DFT results

According to r²SCAN, a neutral N vacancy (VN) in Zr$_{6}$ScMgLi$_{13}$N$_{14}$ in P3, no. 143 (under nitrogen-rich conditions) has an E$_{f}$ of 4.3 eV.

At the r2SCAN+U level, a neutral Mn vacancy in Mg35Mn4GeO40 in Cm (Mn-rich) shows an E$_{f}$ of -0.3 eV.

According to r2SCANh, a neutral O vacancy (VO) in Nb$_{3}$BiAgNa$_{11}$O$_{16}$ in Cm, no. 8 (under oxygen-rich conditions) has an E$_{f}$ of 2.1 eV.

At the r²SCAN level, a neutral Se vacancy (VSe) in Cd$_{2}$Ca$_{3}$As$_{2}$Se$_{2}$ in R-3m, no. 166 (under selenium-rich conditions) shows an E$_{f}$ of 5.1 eV.

According to r²SCAN, a neutral O vacancy in BiNbO4 in P-1 (O-rich) has an E$_{f}$ of 4.1 eV.

According to r²SCAN, a neutral O vacancy (VO) in Sc$_{2}$TeO$_{6}$ in P321, no. 150 (under oxygen-rich conditions) has an E$_{f}$ of 3.5 eV.

According to r²SCAN, a neutral O vacancy (VO) in Ir$_{6}$Pb$_{10}$O$_{27}$ in R3m, no. 160 (under oxygen-rich conditions) has an E$_{f}$ of 0.3 eV.

According to r²SCAN, a neutral O vacancy (Vac$_\text{O}$) in V$_{8}$Ni$_{2}$O$_{15}$ in C2/c, no. 15 (under oxygen-rich conditions) has an E$_{f}$ of 4.9 eV.

According to r²SCAN, a neutral Si vacancy (VSi) in Ge$_{7}$Si$_{25}$ in P1, no. 1 (under silicon-rich conditions) has an E$_{f}$ of 3.4 eV.

According to r2SCAN+rVV10, a neutral Ge vacancy (VGe) in Ga$_{2}$Ge$_{2}$AsTe in R3m, no. 160 (under germanium-rich conditions) has an E$_{f}$ of 1.9 eV.

According to r²SCAN, a neutral Ti vacancy (VTi) in Co$_{2}$Ti$_{4}$Ge$_{3}$ in Amm2, no. 38 (under titanium-rich conditions) has an E$_{f}$ of 1.6 eV.

According to r²SCAN, a neutral In vacancy (VIn) in GaInF$_{4}$ in P2$_{1}$/c, no. 14 (under indium-rich conditions) has an E$_{f}$ of 1.2 eV.

At the r2SCAN+rVV10 level, a neutral Cu vacancy in Tl2CuVSe4 in Fddd (Cu-rich) shows an E$_{f}$ of 1.1 eV.

According to r2SCAN+rVV10, a neutral Te vacancy (VTe) in BiSr$_{4}$LiNaAsTe$_{2}$ in Pmmn, no. 59 (under tellurium-rich conditions) has an E$_{f}$ of 4.6 eV.

At the r2SCAN+rVV10 level, a neutral S vacancy (VS) in Mg$_{6}$Ca$_{15}$Sb$_{4}$As$_{2}$S$_{12}$ in C2/m, no. 12 (under sulfur-rich conditions) shows an E$_{f}$ of 5.4 eV.

According to HSE, a neutral Se vacancy (VSe) in HgAg$_{2}$GeSeS$_{3}$ in Cm, no. 8 (under selenium-rich conditions) has an E$_{f}$ of 1.7 eV.

According to r²SCAN, a neutral O vacancy (VO) in cubic Y$_{2}$O$_{3}$ in Ia-3, no. 206 (under oxygen-rich conditions) has an E$_{f}$ of 7.0 eV.

At the r²SCAN level, a neutral Cu vacancy in Lu4Cu3Ag in Im-3m (Cu-rich) shows an E$_{f}$ of 1.3 eV.

At the r²SCAN level, a neutral N vacancy in orthorhombic BeSiN2 in Pna21 (N-rich) shows an E$_{f}$ of 6.3 eV.

According to r²SCAN, a neutral O vacancy (VO) in Ir$_{2}$CsO$_{6}$ in Fd-3m, no. 227 (under oxygen-rich conditions) has an E$_{f}$ of 2.0 eV.

At the r²SCAN level, a neutral Si vacancy in SiN in Pbca (Si-rich) shows an E$_{f}$ of 7.4 eV.

According to r2SCAN+U+rVV10, a neutral O vacancy (VO) in Sc$_{2}$CoO$_{4}$ in Fd-3m, no. 227 (under oxygen-rich conditions) has an E$_{f}$ of 6.8 eV.

According to r²SCAN, a neutral Sn vacancy (VSn) in Sn$_{2}$GaBr$_{5}$ in Cmcm, no. 63 (under tin-rich conditions) has an E$_{f}$ of 1.9 eV.

At the r2SCAN+rVV10 level, a neutral I vacancy (VI) in AgSr$_{2}$AsI$_{2}$ in P6$_{3}$/mmc, no. 194 (under iodine-rich conditions) shows an E$_{f}$ of 3.4 eV.

At the r2SCAN+rVV10 level, a neutral Ag vacancy (VAg) in Ta$_{5}$BiAg$_{6}$Cs$_{12}$Te$_{24}$ in F222, no. 22 (under silver-rich conditions) shows an E$_{f}$ of 0.8 eV.

At the r²SCAN level, a neutral O vacancy (VO) in Al$_{7}$GaLa$_{7}$SrO$_{24}$ in R3, no. 146 (under oxygen-rich conditions) shows an E$_{f}$ of 0.3 eV.

According to r²SCAN, a neutral N vacancy (VN) in Al$_{4}$YN$_{5}$ in P6$_{3}$mc, no. 186 (under nitrogen-rich conditions) has an E$_{f}$ of 3.6 eV.

According to r2SCAN+rVV10, a neutral Cd vacancy (VCd) in Zn$_{3}$Cd$_{2}$I$_{8}$ in P2$_{1}$/m, no. 11 (under cadmium-rich conditions) has an E$_{f}$ of 0.6 eV.

At the r²SCAN level, a neutral O vacancy (VO) in Mn$_{6}$Sr$_{5}$NaO$_{18}$ in P6$_{3}$, no. 173 (under oxygen-rich conditions) shows an E$_{f}$ of 0.4 eV.

According to r²SCAN, a neutral O vacancy (VO) in Sm$_{2}$Ge$_{2}$O$_{7}$ in P4$_{1}$2$_{1}$2, no. 92 (under oxygen-rich conditions) has an E$_{f}$ of 3.9 eV.

At the r²SCAN level, a neutral Ni vacancy in NiRuSb6 in Pn-3 (Ni-rich) shows an E$_{f}$ of 2.6 eV.

According to HSE, a neutral O vacancy (VO) in TiAs$_{2}$O$_{7}$ in P2$_{1}$/c, no. 14 (under oxygen-rich conditions) has an E$_{f}$ of 1.8 eV.